{"formula": "bare W(110) surface versus an amorphous Si3N4 surface with 4.3 NH2 per nm² and 4.3 NH per nm²", "case": "initial uptake of tetrakis(dimethylamido)hafnium after the inhibitor pyrrole (100 Pa; a full layer wherever it stays), precursor at 10 Pa", "xc": "transition-state theory on r2SCAN+rVV10 (no better than guessing on published processes)", "remark": "this method missed its lab check on sticking probabilities; first steps on ideal surfaces, not a film's selectivity; one patch of a glass that a learned potential made; the slab has a lower form; this approach missed its lab check on selectivity; uptake on Si3N4 is rough; uptake on W(110) is rough", "log10 of the W(110)/Si3N4 uptake rate ratio at 150 °C": -10.2, "log10 of the W(110)/Si3N4 uptake rate ratio at 250 °C": -8.6, "log10 of the W(110)/Si3N4 uptake rate ratio at 350 °C": -7.4}